AuCuFe2O4 in P-6m2, (0001) biaxial strain, ε_∥ = +2.4%, ε_⊥ = 0 by LDA -> magnetic moment 1.02 μ_B/atom
wurtzite GaAs in P63mc, +1.8% shear strain between [0001] and [1-100] by r²SCAN -> hole conductivity effective mass (directional harmonic mean) 0.138 m_e, median photon energy of the optical transitions 4.146 eV, E_strained − E_unstrained 0.864 meV atom⁻¹, shear stress 0.681 GPa [lab value: unstrained GaAs (F-43m): hole mass 0.48 m_e]
La3Ru2Ga3 in C2/m by GGA-PBEsol -> average volume per atom 22.5 Å³ per atom
Sc4PtAg3 in P4/mmm by r²SCAN -> elastic constant C33 122.9 GPa, elastic constant C44 47.02 GPa, Voigt-Reuss-Hill Poisson ratio ν_VRH 0.346, longitudinal acoustic velocity (polycrystalline average) 4.414 km s⁻¹, transverse acoustic velocity v_T in polycrystalline form 2.141 km s⁻¹, Debye characteristic temperature from elastic data 266.9 K